DFT results

| compound | system | functional | remark | shortest edge of the pseudocubic cell [Å] | middle edge of the pseudocubic cell [Å] | longest edge of the pseudocubic cell [Å] |
|---|---|---|---|---|---|---|
| m-phase HfO2 (P21/c) containing calcium at 3.12% and tungsten at 3.12% of all cations | stress-free, one quasi-random Hf30CaWO64 cell | DFT (LDA) | not checked against measurements | 5.053 | 5.144 | 5.210 |
| tetragonal (P42/nmc) HfO2 with Tb on 18.8% of the cation sites and compensating vacancies on 4.69% of the O sites | stress-free, one quasi-random Hf26Tb6O61 cell | DFT-PBEsol | not checked against measurements; the tetragonal cell is distorted, and is tetragonal only on average; nearer to cubic than to tetragonal | 5.122 | 5.123 | 5.125 |